First-principles data

DFT (r2SCAN) run on Nb₂N₃ (space group Pnma) finished: root-mean-square Fermi speed ⟨v_F²⟩^(1/2) = 3.35 10⁵ m/s, plasma frequency along the a axis = 2.30 eV, plasma frequency along the b axis = 3.54 eV, ω_p (E ∥ c) = 1.68 eV